According to r2SCAN+rVV10, the reaction Al-N + NH3 → Al-NH2 + H-N of one molecule with one Al-N bond in amorphous phase of AlN (at one 1.84 Å bond picked as typical, with the attacked Al bonded to 4 N, and the leaving N to 4 Al at angles of 85°, 126° and 129° to the bond, in the product) (remark: a learned potential made the glass; other bonds change too; the attacked bond doesn't fully break) has an interatomic distance from the attacked Al center to the leaving-group N of 2.04 Å, a d(Al–N) between the attacked atom and the N from the molecule of 2.00 Å, a r(N_mol···H_transferred) of 2.74 Å and a distance of the transferred hydrogen atom from the leaving nitrogen atom of 1.03 Å.